Sn4Ir4In2Ca (No. 121), (001) surface plane, 4.8 Å slab | DFT-PBEsol | DOS within ~0.2 eV of E_F: 0.972 states/eV per atom
Ag5Pt (No. 189), (10-10) surface plane, 8.5 Å slab | BEEF-vdW | DOS within ~0.2 eV of E_F: 0.312 states/eV per atom
NbW2S5Te (Cm) | r2SCAN+D3(BJ) | DOS within ~0.2 eV of E_F: 0.328 states/eV per atom
Au2Pt (No. 164), (11-20) surface plane, 4.3 Å slab | vdW-DF2 | DOS within ~0.2 eV of E_F: 0.799 states/eV per atom
Ni3Ta2 (No. 129), (110) surface plane, 4.4 Å slab | DFT (r2SCAN) | DOS within ~0.2 eV of E_F: 0.655 states/eV per atom
CuTi6Te2, (10-10)-oriented film, ca. 12 Å thick, in the ordered crystal's own setting, outermost Ti sites occupied by V | DFT (r2SCAN) | DOS within ~0.2 eV of E_F: 0.596 states/eV per atom | spin polarization ratio near the Fermi energy: -6.38 % | largest atomic spin magnetic moment: 2.220 Bohr magnetons
In2AuNi2 (No. 127) | r2SCAN+rVV10 | DOS within ~0.2 eV of E_F: 0.512 states/eV per atom
Co2Sc5 (No. 15), (001) surface plane, 6.3 Å slab | DFT (r2SCAN) | DOS within ~0.2 eV of E_F: 1.029 states/eV per atom
TiHfSi4 (No. 22) | DFT (r2SCAN) | DOS within ~0.2 eV of E_F: 0.319 states/eV per atom
Sn5Se6 (C2/m), (010) surface, 6.1 Å film | DFT-PBEsol (remark: doubtful) | DOS within ~0.2 eV of E_F: 0.516 states/eV per atom
BaCuSi (P4/nmm) | r2SCAN-L | DOS within ~0.2 eV of E_F: 0.518 states/eV per atom
CrBa3N3 (No. 176), (0001) surface plane, 8.1 Å slab | r2SCAN+rVV10 | DOS within ~0.2 eV of E_F: 0.310 states/eV per atom
InPdPtZr (No. 216), (110) surface plane, 4.6 Å slab | mBEEF | DOS within ~0.2 eV of E_F: 0.776 states/eV per atom
ZnCuMg4 (No. 97), (100) surface plane, 13.1 Å slab | HSE12s | DOS within ~0.2 eV of E_F: 0.374 states/eV per atom
YNi2Ga (R-3m), (10-10) surface, 11.8 Å film | AM05 | DOS within ~0.2 eV of E_F: 0.641 states/eV per atom
FeCa2O3Br (No. 129), atomically thin sheet, 2-layer-thick film | r2SCAN+rVV10 (remark: not the ground state) | DOS within ~0.2 eV of E_F: 0.085 states/eV per atom | spin polarization ratio near the Fermi energy: -24.85 % | largest atomic spin magnetic moment: 3.754 Bohr magnetons
Au2Sb (P63/mmc), (0001) surface, 4.3 Å film | DFT-PBEsol (remark: doubtful) | DOS within ~0.2 eV of E_F: 0.639 states/eV per atom
PtSbTe (No. 198), (001) surface plane, 6.5 Å slab | hybrid DFT (HSE06) (remark: doubtful: the cells may differ in a second way, such as a distortion that only some of them made, so their differences needn't come from the stated change) | DOS within ~0.2 eV of E_F: 0.694 states/eV per atom
CoNi (Pnma), (001) surface, 9.9 Å film | r2SCAN+rVV10 (remark: doubtful) | DOS within ~0.2 eV of E_F: 0.923 states/eV per atom | spin polarization ratio near the Fermi energy: -55.62 %
Tl2Pd (No. 140), (101) surface plane, 8.7 Å slab | r2SCAN+SOC | DOS within ~0.2 eV of E_F: 0.513 states/eV per atom
Ni3CoFe (No. 107) | TM | DOS within ~0.2 eV of E_F: 1.028 states/eV per atom | spin polarization ratio near the Fermi energy: -69.41 % | largest atomic spin magnetic moment: 2.681 Bohr magnetons
ZnRh2Ba (No. 160), (11-20) surface plane, 10.9 Å slab | HISS+SOC | DOS within ~0.2 eV of E_F: 0.309 states/eV per atom
Fe6Co2N (I4/mmm), (101) surface, 12.3 Å film | DFT (r2SCAN) | DOS within ~0.2 eV of E_F: 0.475 states/eV per atom | spin polarization ratio near the Fermi energy: -29.82 % | largest atomic spin magnetic moment: 2.956 Bohr magnetons
Ga2Sr5 (No. 15), (001) surface plane, 8.1 Å slab | r2SCAN+D3(BJ) | DOS within ~0.2 eV of E_F: 1.090 states/eV per atom
Ti3Ni3GeSi2, (10-10) film, about 10 Å thick (on the ordered crystal's own axes), with Pb for the outermost Si | vdW-DF3-opt1 | DOS within ~0.2 eV of E_F: 0.837 states/eV per atom
AlAu8Pd2 (No. 12), (100) surface plane, 6.9 Å slab | DFT-PBEsol | DOS within ~0.2 eV of E_F: 0.398 states/eV per atom
Au2MgCa (No. 166), (11-20) surface plane, 9.3 Å slab | PBEsol+D3(BJ) | DOS within ~0.2 eV of E_F: 0.432 states/eV per atom
GaZnAg3Mg (No. 11), (100) surface plane, 14.8 Å slab | rMS-RPBEl (remark: doubtful) | DOS within ~0.2 eV of E_F: 0.363 states/eV per atom
Cu2PtRh (No. 160), (11-20) surface plane, 6.6 Å slab | DFT-PBEsol (remark: doubtful) | DOS within ~0.2 eV of E_F: 1.292 states/eV per atom
InZrSc (No. 194), (10-10) surface plane, 4.3 Å slab | hybrid DFT (HSE06) (remark: doubtful: the cells may differ in a second way, such as a distortion that only some of them made, so their differences needn't come from the stated change) | DOS within ~0.2 eV of E_F: 1.059 states/eV per atom
CoRu2Mo (No. 187) | DFT-PBEsol | DOS within ~0.2 eV of E_F: 1.079 states/eV per atom | Fermi-surface average of v_F: 3.768 10⁵ m/s | spin polarization ratio near the Fermi energy: 0.81 % | Hill shear modulus: 134.6 GPa | VRH Young's modulus: 349.2 GPa | c11: 459.6 GPa
Ni2ZrSc (No. 225) | hybrid DFT (HSE06) | DOS within ~0.2 eV of E_F: 0.567 states/eV per atom | Fermi-surface average of v_F: 5.905 10⁵ m/s